| crystal | system | theory | remark | mean optical permittivity |
|---|---|---|---|---|
| tetragonal (P42/nmc) ZrO2 with Gd on 6.25% of the cation sites and compensating vacancies on 1.56% of the O sites | clamped to the polar phase's (001) plane at +2% biaxial strain, in its own lowest orientation, one quasi-random Zr30Gd2O63 cell | r2SCAN+rVV10 | not checked against measurements; the tetragonal cell is distorted, and is tetragonal only on average | 4.86 |
| tetragonal (P42/nmc) HfO2 with Gd on 6.25% of the cation sites and compensating vacancies on 1.56% of the O sites | clamped to the polar phase's (111) plane at 0% biaxial strain, in its own lowest orientation, one quasi-random Hf30Gd2O63 cell | LDA | not checked against measurements; the tetragonal cell is distorted, and is tetragonal only on average | 5.14 |
| polar Pca2₁ phase of HfO2 with 6.25 cat.% Ce | zero stress, one Hf30Ce2O64 special quasirandom structure (SQS) | r²SCAN | not checked against measurements | 4.86 |
| (Sr, Mo) co-doped monoclinic ZrO2 (P21/c) with 3.12% Sr and 3.12% Mo on the cation sites | zero stress, one Zr30SrMoO64 special quasirandom structure (SQS) | r²SCAN | not checked against measurements | 4.94 |
| polar Pca2₁ phase of ZrO2 with 3.12 cat.% Ce | zero stress, one Zr31CeO64 special quasirandom structure (SQS) | r²SCAN | not checked against measurements | 5.10 |
| tetragonal (P42/nmc) Hf0.5Zr0.5O2 with Ge on 3.12% of the cation sites and uncompensated vacancies on 3.12% of the O sites | stress-free, one quasi-random Zr16Hf15GeO62 cell | PBEsol | not checked against measurements | 5.82 |
| Sc/W co-doped tetragonal HfO2 (P42/nmc) with 6.25% Sc and 3.12% W on the cation sites | zero stress, one Hf29Sc2WO64 special quasirandom structure (SQS) | LDA | not checked against measurements | 5.28 |
| P42/nmc ZrO2 with 6.25 cation% Ge layered plane by plane into adjacent cation planes normal to the polar phase's b-axis | no applied stress or strain, modeled with a Zr30Ge2O64 cell | r²SCAN | not checked against measurements | 5.03 |
| polar Pca2₁ phase of HfO2 with 3.12 cat.% Si and 3.12 cat.% Ti | zero stress, one Hf30SiTiO64 special quasirandom structure (SQS) | HSE06 | not checked against measurements | 4.42 |
| tetragonal P42/nmc Hf0.5Zr0.5O2 with Ba substituting 3.12% of the cation sites and charge-compensating vacancies on 1.56% of the O sites | zero stress, one Zr16Hf15BaO63 special quasirandom structure (SQS) | HSE06 | not checked against measurements; the tetragonal cell is distorted, and is tetragonal only on average | 4.56 |
| tetragonal (P42/nmc) ZrO2 with Co on 9.38% of the cation sites and compensating vacancies on 4.69% of the O sites | stress-free, one quasi-random Zr29Co3O61 cell | r2SCAN+rVV10 | not checked against measurements | 5.06 |
| (Al, Ta) co-doped monoclinic Hf0.5Zr0.5O2 (P21/c) with 6.25% Al and 6.25% Ta on the cation sites | zero stress, one Hf14Zr14Al2Ta2O64 special quasirandom structure (SQS) | r²SCAN | not checked against measurements | 4.68 |
| monoclinic (P21/c) HfO2 with Ba on 3.12% of the cation sites and Nb on 6.25% of the cation sites | stress-free, one quasi-random Hf29Nb2BaO64 cell | r²SCAN | not checked against measurements | 4.68 |
| monoclinic (P21/c) ZrO2 with B on 6.25% of the cation sites and compensating vacancies on 1.56% of the O sites | stress-free, one quasi-random Zr30B2O63 cell | r²SCAN | not checked against measurements | 4.68 |
| aluminum–germanium co-doped tetragonal Hf0.5Zr0.5O2 (P42/nmc), on 12.5% and 6.25% of cation sites respectively, with 3.12% of O sites vacant as compensation | zero stress, one Hf13Zr13Al4Ge2O62 special quasirandom structure (SQS) | PBEsol | not checked against measurements; the tetragonal cell is distorted, and is tetragonal only on average | 5.01 |
| tetragonal (P42/nmc) ZrO2 with Y on 6.25% of the cation sites and compensating vacancies on 1.56% of the O sites, with the dopants filling adjacent cation planes in turn, normal to the polar phase's c axis | stress-free, Zr30Y2O63 cell | r2SCAN+rVV10 | - | 5.03 |
| tetragonal P42/nmc HfO2 with Sc substituting 12.5% of the cation sites and charge-compensating vacancies on 3.12% of the O sites | -2% biaxial strain relative to the polar phase's (111) plane, lowest-energy orientation for this phase, one Hf28Sc4O62 SQS cell | r²SCAN | not checked against measurements; the tetragonal cell is distorted, and is tetragonal only on average | 4.65 |
| polar Pca2₁ phase of Hf0.5Zr0.5O2 with 6.25 cat.% Si | zero stress, one Hf15Zr15Si2O64 special quasirandom structure (SQS) | PBEsol | not checked against measurements | 5.19 |
| monoclinic (P21/c) HfO2 with Y on 6.25% of the cation sites, Si on 3.12% of the cation sites and compensating vacancies on 1.56% of the O sites | stress-free, one quasi-random Hf29Y2SiO63 cell | HSE06 | not checked against measurements | 4.15 |
| HfO2 in the tetragonal P42/nmc structure with Ta replacing 3.12% of the cations and N replacing 1.56% of the anions | zero stress, one Hf31TaO63N special quasirandom structure (SQS) | LDA | not checked against measurements; the cell is held, and may deform if free | 5.30 |
| Y,Ge-codoped polar orthorhombic (Pca2_1) Hf0.5Zr0.5O2 with Y on 6.25% and Ge on 3.12% of the cation sites and compensating vacancies on 1.56% of the O sites | zero stress, one Zr15Hf14Y2GeO63 special quasirandom structure (SQS) | PBEsol | not checked against measurements | 5.23 |
| tetragonal (P42/nmc) ZrO2 with Lu on 6.25% of the cation sites and compensating vacancies on 1.56% of the O sites | stress-free, one quasi-random Zr30Lu2O63 cell | r2SCAN+rVV10 | not checked against measurements | 5.04 |
| Sn-doped m-Hf0.5Zr0.5O2 (P21/c), 37.5 cat% Sn | zero stress, one Sn12Hf10Zr10O64 special quasirandom structure (SQS) | r2SCAN+rVV10 | not checked against measurements; the monoclinic phase is strongly distorted | 4.53 |
| Hf0.5Zr0.5O2, tetragonal, S.G. P42/nmc, 18.8% of cation sites occupied by Sn | zero stress, one Hf13Zr13Sn6O64 special quasirandom structure (SQS) | LDA | not checked against measurements | 5.30 |